At the rev-vdW-DF2//r2SCAN+rVV10 level, the etch step (*O)3Si(OH) + HF(g) → (*O)3SiF + H2O(g) (HF replacing OH, with a neighbouring group of the surface as the proton's relay) on amorphous SiO2 surface bearing 4.1 OH per square nanometre (at a site where one Si atom starts bonded to O at 1.59, O at 1.61, O at 1.64, O at 1.65 Å, 1.45 nm² cell) (remark: r2SCAN+rVV10 missed its lab check on barriers; one patch of a glass that a learned potential made; one site of one small amorphous model; the surface is metastable, as it has a lower form) shows an activation energy from the adsorbed state of 0.74 eV, a transition-state energy relative to the separated reactants of 0.00 eV and a reverse barrier height referenced to an intermediate of 0.39 eV.
According to rev-vdW-DF2//r2SCAN+rVV10, the reaction H* + H* → H2(g) (recombinative desorption) at two neighbouring rebonded atoms at a step's foot (Si-H and Si-H) on otherwise adsorbate-free Si(001)-(2×1) slab containing rebonded SB steps (4.73 nm² cell) (remark: r2SCAN+rVV10 missed its lab check on barriers; a structure isn't fully relaxed; its electronic state is in doubt; no saddle was found; other bonds change too; the steps were kept buckled, though a level form with spins is lower in some methods) has a reaction barrier of 1.99 eV.